Calculated properties

| Formula | System | Theory | Remark | Result |
|---|---|---|---|---|
| amorphous HfO2 with 6.7 OH per 100 Å² of surface | bis(cyclopentadienyl)dihydridomolybdenum adsorbed, 1.19 nm² cell | rev-vdW-DF2//r²SCAN+rVV10 | not checked against measurements; one patch of a glass that a learned potential made | molecular adsorption energy (negative if bound) -1.09 eV |
| clean TiN(100) | bis(cyclopentadienyl)nickel adsorbed on a full inhibitor layer of aniline (bound by aniline → C6H6N* + ½ H2; 4.5 per nm²), less one molecule per cell,, 1.78 nm² cell | rev-vdW-DF2//r²SCAN+rVV10 | not checked against measurements | molecular adsorption energy (negative if bound) -0.61 eV |
| bare W(110) | tetrakis(dimethylamido)hafnium adsorbed on a full inhibitor layer of butylsilane (bound by SiH3(nBu) → SiC4H11* + ½ H2; 4.7 per nm²), 1.48 nm² cell | r²SCAN+rVV10 | - | shortest distance from the molecule's Hf to an inhibitor's H 3.18 Å; height of the precursor's Hf above the undisturbed layer's top heavy atom 3.2 Å; net Bader charge of the adsorbed molecule 0.02 e |
| α-cristobalite SiO2(101) with 4.9 single silanols per nm² | reaction O-H* + HfCl4 → O-HfCl3* + HCl at a full inhibitor layer of (dimethylamino)trimethylsilane (bound by SiMe3(NMe2) + H* → SiC3H9* + C2H7N; 2.5 per nm²), 1.63 nm² cell | rev-vdW-DF2//r²SCAN+rVV10 | not checked against measurements; from a constrained structure, not a true saddle; the true top may be higher | transition-state energy (relative to the separated reactants) 0.61 eV; shift of the transition-state energy by the inhibitor (inhibited less uninhibited surface, each at its best site) 1.23 eV |
| clean Ru(0001) surface | bis(cyclopentadienyl)nickel adsorbed on a full inhibitor layer of (dimethylamino)trimethylsilane (bound by SiMe3(NMe2) → SiC5H14N* + ½ H2; 1.9 per nm²), 1.57 nm² cell | optB88-vdW//r²SCAN+rVV10 | not checked against measurements | molecular adsorption energy (negative if bound) -0.61 eV |
| bare Cu(111) | reaction [C5H4N]* + Ru(tmm)(CO)3 → [C5H4N]Ru(tmm)(CO)2* + CO (Ru(tmm)(CO)3 = tricarbonyl(trimethylenemethane)ruthenium) at a full inhibitor layer of pyridine (bound by pyridine → C5H4N* + ½ H2; 4.7 per nm²), less one molecule per cell,, 1.48 nm² cell, gas at 10 Pa | transition-state theory on r²SCAN+rVV10 | not checked against measurements; from a constrained structure, not a true saddle; with estimated vibrations | log10 of the prefactor of the reaction from the adsorbed state in s⁻¹ (250 °C) 12.6; log10 of the rate constant of the reaction from the adsorbed state in s⁻¹ (250 °C) -18.2 |
| amorphous MoO3 with 4.1 OH per nm² (a model of molybdenum's native oxide) | reaction Hf(NMe2)4 → Hf(NMe2)3* + NMe2* (Hf(NMe2)4 = tetrakis(dimethylamido)hafnium) at a full inhibitor layer of pyridine (bound by pyridine → C5H4N* + H*; 2.0 per nm²), 1.46 nm² cell | r²SCAN+rVV10 | not checked against measurements; a structure isn't fully relaxed; a surface atom is drawn up, over an unknown barrier; one patch of a glass that a learned potential made | reaction energy (from the separated reactants to the adsorbed products) -1.74 eV |
| β-Si3N4(0001) (surface coverage per nm²: 6.0 Cl, 6.0 NH) | reaction HfCl4 → HfCl4 (which only trades Cl with the surface, and is left with no bond to it), 1.50 nm² cell, gas at 10 Pa | transition-state theory on optB88-vdW//r²SCAN+rVV10 | r2SCAN+rVV10 missed its lab check on sticking probabilities | Arrhenius activation energy of the reaction from the adsorbed state (250 °C) 1.57 eV; log10 of the rate constant of the reaction from the adsorbed state in s⁻¹ (250 °C) -3.3; log10 of the forward rate per site in s⁻¹, ignoring the reverse reaction (250 °C) -12.1 |
| clean Rh(111) surface | reaction Ru(tmm)(CO)3 → C7H5O3Ru* + H* (by C-H scission; Ru(tmm)(CO)3 = tricarbonyl(trimethylenemethane)ruthenium), 0.99 nm² cell, gas at 10 Pa | transition-state theory on rev-vdW-DF2//r²SCAN+rVV10 | this method missed its lab check on sticking probabilities; its electronic state is in doubt; other bonds change too; r2SCAN+rVV10's magnetism here may be an artefact | log10 of the reverse rate constant in s⁻¹ (250 °C) 6.5; log10 of the reaction probability per collision (250 °C) 0.0 |